Calculated properties

1. Ti4MoWNi2 (P4/mmm): GGA-PBEsol B_0 180 GPa
2. monoclinic Sc2Cr2CSi2 (C2/m): SevenNet-l3i5 (machine-learned potential) (remark: doubtful: it relaxed to a cell whose proportions differ from the given one's by over 8%) B_0 164 GPa
3. cubic KFeTa2O6 (Fm-3m): GGA-PBEsol (remark: not the ground state) B_0 213 GPa
4. tetragonal ordered Fe3Ga0.5In0.5 (P4/mmm), on the lattice of Fe6GaAl: r²SCAN B_0 216 GPa
5. orthorhombic WFeB2 (Pnma): PET-OMat-S (machine-learned potential) B_0 315 GPa
6. orthorhombic In3Se2S (Immm): MACE-MPA-0 (machine-learned potential) B_0 25 GPa
7. monoclinic C7H4BrNS (P21): SevenNet-0+D3(BJ) (machine-learned potential) B_0 12 GPa
8. TaAu2 (Immm): HSE B_0 207 GPa
9. tetragonal ScCu2Ni2In (P-4m2): PET-OMat-S (machine-learned potential) B_0 121 GPa
10. tetragonal W2MnPd9 (P4/mmm): r²SCAN B_0 202 GPa
11. rhombohedral NiGaSi2O6 (R3): CHGNet 0.3.0 (machine-learned potential) B_0 217 GPa
12. rhombohedral InGa2Al3As6 (R3): r²SCAN B_0 72 GPa